When a neutral Cd atom on Ga's site in clean GaAs(111)A-2×2 (1.66 nm² cell) is calculated with RPBE//r2SCAN+rVV10 (remark: r2SCAN+rVV10 missed its lab check), the segregation energy to the first atomic layer from the fifth (negative values favor segregation) is -0.46 eV and the relative energy of the impurity in the third vs. the fifth atomic layer (negative if the third is more stable) is -0.25 eV.